compound, symmetry, system, method, remark, result
gas-phase dissociative electron attachment e⁻ + MgCpCl → MgCl⁻ + Cp, -, -, B2GP-PLYP-D3(BJ)//ωB97X-D3(BJ), not checked against measurements, thermochemical threshold energy at 0 K 2.12 eV
bare Rh(111) substrate, -, "ordered monolayer of the phosphonic acid C12H24F3O3P (R-PO(OH)2 → RPO3H* + ½ H2, R = 12,12,12-trifluorododecyl), 4.02 molecules per nm², 1 per cell", optB88-vdW on rev-vdW-DF2 geometries, not checked against measurements; noisy by about 0.05 eV, work function of the uncoated surface 5.47 eV
MgZn7Se8, "F-43m, cubic", "Li at an interstitial site (Li_i), an ordered alloy, in the growth that favours it most, with chemical potentials relative to the elements of -1.29 eV for Li", r2SCAN with HSE06 band edges, a lower state may be missing; not checked against measurements, formation energy with Fermi level at valence band top (charge +1) -1.12 eV; formation energy with Fermi level in mid gap 0.12 eV
4H-carborundum, -, "Mg–B defect pair (Mg_Si–B_C), 4H polytype, charge 0, spin 1/2, on the hexagonal site of Si and the quasi-cubic site of C, about C1 symmetry, nucleus: Mg with 3 C at 2.05 to 2.15 Å and 1 B at 2.29 Å, part of the defect, 2.15 Å from the atom with the most spin", HSE06, this charge is never the stable one; the isotropic part lacks core polarization, principal ²⁵Mg hyperfine value (smallest in size) 5.94 MHz; principal ²⁵Mg hyperfine value (middle in size) 15.2 MHz; principal ²⁵Mg hyperfine value (largest in size) 16.4 MHz
interfacial diffusion of Si along the Ti-terminated Ir(111)–TiN(111) coincidence boundary, -, "matched at 16:13 surface cells, rotated by 13.9°, TiN strained by 0.8% and 0.8%", RPBE, "the same calculation in r2SCAN missed its lab check; an idealized interface; metastable, as the host can rebuild around the defect", energy of the pair of substitutional Si and a vacancy on Ir sites above the most stable state of Si there 0.96 eV
indium monophosphide (InP), -, "H–Si defect pair (H_i–Si_In), in its lowest form at each charge", r2SCAN, the pair may not be bound, "relaxation volume (charge +2, Fermi level at the valence band top) 0.5 Å³; relaxation volume (charge +2, Fermi level at the conduction band bottom) 27.8 Å³; slope of the formation energy with tensile biaxial strain in the (001) plane (charge +2, Fermi level at the valence band top, minimum over orientations) -27 meV/%; slope of the formation energy with tensile biaxial strain in the (001) plane (charge +2, Fermi level at the valence band top, maximum over orientations) 11 meV/%; slope of the formation energy with tensile strain under uniaxial stress along [110] (charge +2, Fermi level at the valence band top, minimum over orientations) -37 meV/%; slope of the formation energy with tensile strain under uniaxial stress along [110] (charge +2, Fermi level at the valence band top, maximum over orientations) 9 meV/%"
amorphous indium zinc oxide with an atomic In:Zn ratio of 5:1, -, "O atom (bonded to 3 In and 1 Zn at 2.08 to 2.32 Å), defect-free, quenched sample 7", HSE06 on r2SCAN geometries, such values missed their lab check; a learned potential made the glass, quadrupole coupling C_Q of ¹⁷O 1.94 MHz
F-terminated bixbyite In2O3(111) (3.4 F nm⁻²), -, "ligand transfer F* + SiCl2(CH3)2 → Cl* + SiFCl(CH3)2, which hands Cl to a top In atom (originally bonded to 3 O and 3 F), 1.78 nm² cell", RPBE//r2SCAN+rVV10, r2SCAN+rVV10 missed its lab check on barriers; the reagent may bind far more strongly at the surface's O, activation barrier (from the adsorbed state) 1.32 eV
α-quartz silicon(IV) oxide, -, "Li–N defect pair (Li_i–N_O), charge -1, spin 1/2, about C1 symmetry, nucleus: O with 2 Si at 1.60 to 1.74 Å and 1 Li at 1.85 Å, 1.74 Å from the atom with the most spin", DD-PBE0 on HSE06 geometries, this charge is never the stable one, isotropic ¹⁷O hyperfine coupling a -176 MHz; axial ¹⁷O hyperfine coupling b (A∥ = a + 2b) -14.2 MHz; quadrupole coupling eQVzz/h of ¹⁷O -4.87 MHz; net spin on the atom (in its Voronoi cell) 0.120 electrons
fourth transition state in the aqueous cleavage of the Ge-O bond of GeF3-OSiH3 (a cluster model of SiGe's oxide) by acid hydrolysis with H3O⁺, -, "3 further explicit waters, etchant at 1 mol/L, associative path; at this point: H transfer", ωB97M-V/SMD//B3LYP-D4, -, Ge-O Wiberg bond order (bond to the leaving group) 0.43; intrinsic atomic orbital charge on the central Ge 1.85 e; intrinsic atomic orbital charge on the leaving O -0.81 e
2H-moly disulfide, -, "Ta–Cl defect pair (Ta_Mo–Cl_S), 2H polytype, at the measured lattice, charge 0, atom: Ta with 5 S at 2.42 to 2.43 Å and 1 Cl at 2.50 Å, part of the defect", PBEsol ΔSCF on r2SCAN geometries, "such values missed their lab check, which had only other elements; the frozen core may make Ta's shifts 10 to 20% too large", core-level Ta 4f binding-energy shift (relative to Ta on Mo's site at charge -1) 0.65 eV
Si(110) slab with H atoms on the remaining surface sites, -, "band of the symmetric Si-Cl stretch of Cl bonded to Si (mixed with the Si-Si stretch of Si bonded to three Cl and Si; the higher in wavenumber of 2 such; one mode per cell) at the reacting site after the step SiCl4(g) → SiCl3* + Cl* (at two bonded surface atoms (bare Si and bare Si)), 1.3 nm² cell", r2SCAN+rVV10, the product may have lower forms, harmonic wavenumber 529 cm-1; harmonic wavenumber with D in place of H 532 cm-1
amorphous indium zinc oxide with an atomic In:Zn ratio of 2:1, -, "In atom (bonded to 4 O at 2.05 to 2.08 Å), defect-free, quenched sample 7", r2SCAN, "such values missed their lab check, which had only other elements; a learned potential made the glass", quadrupole coupling C_Q of ¹¹⁵In 171 MHz; field-gradient asymmetry η 0.86
β-Ga2O3, C2/m, "Ca on Ga's site next to Ge on Ga's site, charge +1, spin 1/2, on the Ga site with 4 O at a mean 1.84 Å and the Ga site with 6 O at a mean 2.00 Å, about C1 symmetry, nucleus: Ga with 6 O at 1.93 to 2.07 Å, 2.07 Å from the atom with the most spin", HSE06, the isotropic part lacks core polarization, isotropic ⁶⁹Ga hyperfine coupling a -44.2 MHz; axial ⁶⁹Ga hyperfine coupling b (A∥ = a + 2b) -0.56 MHz
CuAl, "C2/m, monoclinic", "vacancy–N defect pair (V_Al–N_i), vacancy on the 4i Al site whose nearest neighbor is Cu at 2.50 Å, cell with β = 125°", r2SCAN + defect scattering theory, "not checked against measurements; only metastable, as the same atoms are lower as a pair", residual resistivity in the dilute limit (averaged over directions) 29.9 μΩ cm per at.%; residual resistivity in the dilute limit (along a) 37.4 μΩ cm per at.%; residual resistivity in the dilute limit (along b) 26.4 μΩ cm per at.%; residual resistivity in the dilute limit (along c) 25.0 μΩ cm per at.%
Ta5N6, "P6_3/mcm, hexagonal", substitutional Os impurity at the N site (Os_N), r2SCAN, not checked against measurements; the ideal crystal is unstable in this method, solution energy (against bulk Os and N2) 5.43 eV
niobium diboride (NbB2), "P6/mmm, hexagonal", "O at an interstitial site (O_i), under 1 bar each of H2O and H2, if no compound forms", RPBE on rescaled r2SCAN geometries, "not checked against measurements; the real crystal is probably full of vacancies, unlike this ideal one", log10 of the solubility in O atoms per host atom (100 °C) -61.1; log10 of the solubility in O atoms per host atom (400 °C) -34.9; log10 of the solubility in O atoms per host atom (800 °C) -22.6
SiHCl3* → SiCl3* + H* on Ru/Si-terminated RuSi(110) (CsCl-type) with 12.3 O per nm² already adsorbed, -, 0.97 nm² cell, rev-vdW-DF2, "this method missed its lab check on clean surfaces' barriers; the layer has a lower arrangement that the search missed; the barrier may be too high, as the path starts above the reactants' lowest state; the surface itself rearranges; counts from the reactant's rearranged layer; the top may be too high, as its layer is in a higher form than the reactant's; the search may have missed a lower arrangement of the layer; may include a further rebuilding of the surface; the clean surface's value is doubtful", "energy of the transition state less that on the clean surface, both relative to the gas 1.62 eV"
F-terminated m-ZrO2(-111) (18.0 F nm⁻²), -, "reaction Zr* + 4 F* + 2 CH3OH(g) → Zr vacancy + ZrF2(OCH3)2(g) + 2 HF(g) at a top Zr atom (originally bonded to 6 F; already out on the surface, 6.4 Å from its lattice site), in a rebuilt form of the surface, 1.33 nm² cell", RPBE//r2SCAN+rVV10, "r2SCAN+rVV10 missed its lab check on which materials etch; the surface has many rebuilt forms, and lower ones may exist; the surface is metastable, as it has a lower form", overall reaction energy per atom removed 1.82 eV
the reaction CH2NH2* → CH2* + NH2* on Al/Ru-terminated RuAl(110), -, -, RPBE//rev-vdW-DF2, not checked against measurements, reaction energy (each species adsorbed separately) -0.21 eV
initially clean Ir(100) after adsorption of 10.2 I atoms per nm², -, "removal of one surface atom as IrI3(g), 1.18 nm² cell", r2SCAN+rVV10, "not checked against measurements; a rebuilt layer, which a real surface needn't reach; an upper bound", "removal energy (at the easiest site found, with any ligands taken from the surface) 3.25 eV"
Ta diffusion along the coincidence interface of Rh(111) with Si-terminated 3C-SiC(111), -, "matched at 4:3 surface cells, rotated by 30°, SiC strained by 0.7% and 0.7%", RPBE, the same calculation in r2SCAN missed its lab check; an idealized interface, "activation energy including any defect formation (along [-101]) 3.06 eV; activation energy including any defect formation (along [1-21]) 3.06 eV; activation energy in the easiest direction minus the bulk's -0.39 eV; activation energy in the easiest direction minus the bulk's, plus the segregation energy -0.51 eV"
amorphous indium gallium oxide with an atomic In:Ga ratio of 2:1, -, "In atom (with a share of the trapped electrons; neighbours O at 2.10, 2.18, 2.26, 2.26 and 2.33 Å; nearest metal In at 3.13 Å; 1.9 Å from the defect) at an O vacancy (charge 0; the missing O was bonded to 4 In; nearest metals In at 1.8 Å, In at 1.9 Å, In at 2.4 Å, In at 2.5 Å and Ga at 3.5 Å)", LAK on r2SCAN geometries, "such values missed their lab check, which had only other elements; a learned potential made the glass; the sign means little, as η is near 1", quadrupole coupling C_Q of ¹¹⁵In 192 MHz; field-gradient asymmetry η 0.73
rutile titanium(IV) oxide, -, "substitutional Pd impurity at the Ti site (Pd_Ti), charge +2, spin 1, about Cs symmetry, nucleus: Ti with 6 O at 1.81 to 2.14 Å, 2.14 Å from the atom with the most spin", HSE06, "hardly checked against measurements for such a metal; a lower, rearranged state exists", principal ⁴⁷Ti hyperfine value (smallest in size) 2.92 MHz; principal ⁴⁷Ti hyperfine value (middle in size) 3.10 MHz; principal ⁴⁷Ti hyperfine value (largest in size) 3.10 MHz; core-polarization part of the isotropic ⁴⁷Ti hyperfine coupling -0.80 MHz